With r2SCAN+rVV10//rev-vdW-DF2, we obtain for the CH3CCHC(CH3)O/Mo(110) adsorption system (remark: the same calculation in rev-vdW-DF2 missed its lab check) a formation energy referenced to gas-phase CH4, H2O and H2 of 2.66 eV.
Calculations on single-atom O adsorbate on the mixed Co+Si termination of CoSi2(110) with RPBE//rev-vdW-DF2 (remark: the same calculation in rev-vdW-DF2 missed its lab check) yield a ΔE_f [H2O(g)/H2(g) reference] of -0.97 eV.
With rev-vdW-DF2, we obtain for SiH2OC(CH3)(CHC(CH3)(O))* on Ni(111) (remark: this method missed its lab check; some starts fell apart, so it may be short-lived) a ΔE_form (ref. CH4(g), H2O(g), SiH4(g), H2(g)) of 2.52 eV.
Calculations on interstitial F in amorphous In-Ga oxide (In:Ga = 2:1) (at a site where it rests at charge -1 as a fluoride ion, with F bonded to Ga at 2.04 Å, In at 2.41 Å, In at 2.49 Å, Fermi level at the conduction band minimum, against ½F2) with DD-PBE0 (remark: a learned potential made the glass; not checked against measurements; one site in one model) yield an E^f (q = -1) of -3.22 eV.
Calculations on CH3C(C)CH2 adsorbed on Ir(111) with r2SCAN+rVV10//rev-vdW-DF2 (remark: the same calculation in rev-vdW-DF2 missed its lab check) yield a ΔE_f [CH4(g)/H2(g) reference] of 2.89 eV.
With DD-PBE0, we obtain for interstitial O in amorphous In-Ga-Zn-O with an In:Ga:Zn atomic ratio of 1:4:1 (at a site where it rests at charge 0 as a peroxide ion, with O bonded to Ga at 1.96 Å, In at 2.28 Å, and O bonded to Ga at 1.97 Å, Ga at 2.11 Å, Fermi level at the conduction band minimum, against ½O2) (remark: a learned potential made the glass; not checked against measurements, and a related check on crystals missed; one site in one model) an E^f (q = 0) of 0.76 eV and an E^f (q = -2) of -2.26 eV.
With rev-vdW-DF2, we obtain for cyclo[CCHCHCHCH] adsorbed on Mo/Si-terminated tetragonal MoSi2(110) (remark: this method missed its lab check) a ΔE_f [CH4(g)/H2(g) reference] of 5.03 eV.
With RPBE//rev-vdW-DF2, we obtain for Ta(N(CH3)2)N adsorbed on N-terminated ε-TaN(10-11) (remark: the same calculation in rev-vdW-DF2 missed its lab check) a formation energy relative to Ta(s), CH4(g), NH3(g) and H2(g) of 0.76 eV.
With RPBE//rev-vdW-DF2, we obtain for atomic C on O-precovered Ru(0001) (3.9 O/nm²) (1.02 nm² cell) (remark: the same calculation in rev-vdW-DF2 missed its lab check on clean surfaces) a ΔE_f [CH4(g)/H2(g) reference] of 2.19 eV and an adsorption energy penalty vs. the clean surface (positive = weaker binding) of 0.73 eV.
With r2SCAN+rVV10//rev-vdW-DF2, we obtain for the HCOO/Cu(111) adsorption system (remark: the same calculation in rev-vdW-DF2 missed its lab check) a formation energy referenced to gas-phase H2O, CH4 and H2 of 1.38 eV.
With r2SCAN, we obtain for near-interface O vacancy in SiO2/Si(110) (5.5 Å into the amorphous SiO2 from interface 2, at a site bonded to 2 Si, Fermi level at the VBM of Si, against O2 molecules) (remark: one site in one model; not checked against measurements) a defect formation energy E_f for q = +1 of 7.94 eV and a defect formation energy E_f for q = 0 of 6.15 eV.
With HSE06, we obtain for interstitial H in amorphous In-Ga-Zn-O with an In:Ga:Zn atomic ratio of 5:1:6 (mean over 6 sites with 2 Zn around the site, Fermi level at the conduction band minimum, against ½H2) (remark: a learned potential made the glass; not checked against measurements) a formation energy E_f of the -1 charge state (-1 state restricted to the hydride) of 1.09 eV.
With optB88-vdW//rev-vdW-DF2, we obtain for cyclo[CH(SiCl2)CHCHCHCH] adsorbed on Si-terminated C49-TiSi2(021) (axes a < c < b) (remark: the same calculation in rev-vdW-DF2 missed its lab check) a ΔE_form (ref. HCl(g), SiH4(g), CH4(g), H2(g)) of 2.88 eV.
Calculations on interstitial N2 in a-InGaZnO with In:Ga:Zn = 1:3:2 (at a site beside a void where it rests at charge 0 as an N2 molecule, with N bonded to no metal, and N bonded to no metal, Fermi level at the conduction band minimum, against N2 gas) with HSE06 (remark: a learned potential made the glass; not checked against measurements; without dispersion; one site in one model) yield an E^f (q = 0) of 1.53 eV.
With HSE06, we obtain for V_O near the interface of m-HfO2 (001) over amorphous SiO2 (0.7 Å into the monoclinic HfO2 from interface 1, at a site bonded to 2 Hf, Fermi level at the VBM of monoclinic HfO2, against O2 molecules) (remark: one site in one model; not checked against measurements) a defect formation energy E_f for q = +2 of -2.25 eV, a defect formation energy E_f for q = +1 of 1.67 eV and a defect formation energy E_f for q = 0 of 6.18 eV.
With optB88-vdW//rev-vdW-DF2, we obtain for Al(Me-amd) adsorbed on Al-terminated θ-CuAl2(001) (Me-amd: N,N'-dimethylacetamidinate) (remark: the same calculation in rev-vdW-DF2 missed its lab check) a formation energy relative to Al(s), CH4(g), NH3(g) and H2(g) of 2.43 eV.
Calculations on Ni(iPr-amd) adsorbed on Al/Ni-terminated NiAl(110) (iPr-amd: N,N'-diisopropylacetamidinate) with rev-vdW-DF2 (remark: this method missed its lab check) yield a formation energy relative to Ni(s), CH4(g), NH3(g) and H2(g) of 6.10 eV.
With optB88-vdW//rev-vdW-DF2, we obtain for Ti(HN(CH3)2)N adsorbed on N/Ti-terminated TiN(100) (remark: the same calculation in rev-vdW-DF2 missed its lab check) a formation energy relative to Ti(s), CH4(g), NH3(g) and H2(g) of 1.28 eV.
With r2SCAN+rVV10//rev-vdW-DF2, we obtain for SiHOC(CH3)(CHC(CH3)(O)) adsorbed on Si-terminated PtSi(011) (axes b < a < c) (remark: the same calculation in rev-vdW-DF2 missed its lab check) a ΔE_form (ref. CH4(g), H2O(g), SiH4(g), H2(g)) of 2.70 eV.
Calculations on tailed-C7 adsorbed on Rh(211) (tailed-C7: a ring of six bare carbon atoms with a seventh on it) with rev-vdW-DF2 (remark: this method missed its lab check) yield a ΔE_f [CH4(g)/H2(g) reference] of 11.41 eV.
With RPBE//rev-vdW-DF2, we obtain for Hf(cyclo[CCHCHCHCH])Cl3 adsorbed on Hf/N-terminated HfN(100) (remark: the same calculation in rev-vdW-DF2 missed its lab check) a formation energy relative to Hf(s), CH4(g), HCl(g) and H2(g) of -0.35 eV.
Calculations on Co(tmeda)(C2H4)Cl adsorbed on Al/Co-terminated CoAl(110) (tmeda: tetramethylethylenediamine) with optB88-vdW//rev-vdW-DF2 (remark: the same calculation in rev-vdW-DF2 missed its lab check; a pose with a barely broken bond is lower; some starts fell apart, so it may be short-lived) yield a reaction energy of formation from solid cobalt and the gases CH4, NH3, HCl and H2 of 5.04 eV.
Calculations on interstitial O2 in a-InGaZnO with In:Ga:Zn = 1:3:6 (at a site beside a void where it rests at charge 0 as a triplet O2 molecule, with O bonded to no metal, and O bonded to no metal, Fermi level at the conduction band minimum, against O2 gas) with HSE06 (remark: a learned potential made the glass; not checked against measurements, and a related check on crystals missed; without dispersion; one site in one model; includes a lasting rearrangement of the glass) yield an E^f (q = -2) of -1.38 eV.
With optB88-vdW//rev-vdW-DF2, we obtain for CHC(ads) on the mixed Ni–Si termination of NiSi(010) (unit cell edges b < a < c) (remark: the same calculation in rev-vdW-DF2 missed its lab check) a ΔE_f [CH4(g)/H2(g) reference] of 2.84 eV.
Calculations on interstitial O2 in a-InGaZnO with In:Ga:Zn = 3:2:1 (at a site beside a void where it rests at charge 0 as a triplet O2 molecule, with O bonded to no metal, and O bonded to no metal, Fermi level at the conduction band minimum, against O2 gas) with HISS (remark: a learned potential made the glass; not checked against measurements, and a related check on crystals missed; without dispersion; one site in one model) yield an E^f (q = 0) of 1.29 eV, an E^f (q = -1) of 0.25 eV and an E^f (q = -2) of -0.03 eV.
With HISS, we obtain for the N_O defect in amorphous InGaZnO4 with a low mass density of 4.75 g cm⁻³ (at an O site originally bonded to Ga at 1.84 Å, Ga at 2.02 Å, In at 2.25 Å, Zn at 2.35 Å, Fermi level at the conduction band minimum, against ½N2 and ½O2) (remark: a learned potential made the glass; not checked against measurements, and a related check on crystals missed; one site in one model) an E^f (q = +1) of 6.08 eV and an E^f (q = -1) of 3.64 eV.
Calculations on N_O in amorphous In-Ga-Zn-O (In:Ga:Zn = 3:1:1) (at an O site originally bonded to In at 2.10 Å, In at 2.18 Å, In at 2.23 Å, In at 2.40 Å, Fermi level at the conduction band minimum, against ½N2 and ½O2) with HISS (remark: a learned potential made the glass; not checked against measurements, and a related check on crystals missed; one site in one model) yield an E^f (q = +1) of 6.77 eV and an E^f (q = -1) of 3.59 eV.
With rev-vdW-DF2, we obtain for CCHCHCHCC* on Al-terminated Al3Ti(110) (remark: this method missed its lab check) a ΔE_f [CH4(g)/H2(g) reference] of 8.13 eV.
Calculations on N on O's site in amorphous In-Ga-Zn oxide (In:Ga:Zn = 1:1:2) (at an O site originally bonded to Ga at 1.86 Å, Ga at 1.88 Å, Zn at 1.99 Å, Fermi level at the conduction band minimum, against ½N2 and ½O2) with HISS (remark: a learned potential made the glass; not checked against measurements, and a related check on crystals missed; one site in one model) yield an E^f (q = -1) of 3.58 eV.
Calculations on a peroxo species hosting self-trapped holes (charge state +2) in amorphous In-Ga-Zn-O (cation composition 2:3:1) (mean over sites at the top of the valence band, Fermi level at the conduction band minimum, against the perfect film) with r2SCAN (remark: a learned potential made the glass; not checked against measurements, and a related check on crystals missed) yield an E^f (q = +2) of 3.30 eV.
Calculations on RhAl(110) slab with Al/Rh termination carrying adsorbed Al(acac)(CH3) (acac: acetylacetonate) with optB88-vdW//rev-vdW-DF2 (remark: the same calculation in rev-vdW-DF2 missed its lab check) yield a formation energy relative to Al(s), CH4(g), H2O(g) and H2(g) of 1.88 eV.
Calculations on fluorine interstitial (F_i) in amorphous In-Ga oxide with In:Ga = 1:2 (mean over sites, Fermi level at the conduction band minimum, against ½F2) with HSE06 (relaxed in HSE06) (remark: a learned potential made the glass; not checked against measurements) yield an E^f (q = -1) of -3.21 eV.